[HSE06 hybrid DFT] Cu2HgSnS4 (I-42m), Mg substituting for Cu, 1 in 8 (remark: doubtful: it includes the strain energy of another functional's geometry): substitution energy = -1.01 eV
[r2SCAN meta-GGA] ordered Sr0.5Ca0.5ZnSn (No. 156), barium-for-strontium substitution, 1 in 4 (remark: doubtful: it includes the strain energy of another functional's geometry): substitution energy = 0.04 eV
[r2SCAN+SOC] VNb2TaC4 (P4/mmm), Hf substituting for Nb, 1 in 8 (remark: doubtful): substitution energy = -0.83 eV
[MACE-MPA-0 (machine-learned potential)] Pt7Cu5 (No. 5), gallium-for-platinum substitution (site 3 of 5), 1 in 21: substitution energy = -1.24 eV
[r2SCAN meta-GGA] RbK2SbBr6 (No. 146), sulfur-for-bromine substitution (site 2 of 2), 1 in 18: substitution energy = 2.25 eV
[r2SCAN+rVV10] PdSn5 (No. 69), zinc-for-palladium substitution, 1 in 4 (remark: doubtful): substitution energy = 1.31 eV
[r2SCAN meta-GGA] Pd2Au (No. 139), gallium-for-gold substitution, 1 in 9 (remark: doubtful): substitution energy = -1.39 eV
[DFT (PBEsol)] A15 V3Au (No. 223), arsenic-for-vanadium substitution, 1 in 24: substitution energy = 0.09 eV
[HSE06 hybrid DFT] PdCo3SiGe3 (No. 8), platinum-for-palladium substitution, 1 in 4: substitution energy = -0.14 eV
[r2SCAN meta-GGA] Ca2Ag4ZnGa3 (C222), In substituting for Ga (4-fold site), 1 in 9: substitution energy = -0.04 eV
[r2SCAN meta-GGA] ZrPdSi (No. 62), hafnium-for-zirconium substitution, 1 in 8: substitution energy = 0.20 eV
[DFT (PBEsol)] orthorhombic LaTiO3 (Pnma), Bi substituting for Ti, 1 in 8: substitution energy = 7.12 eV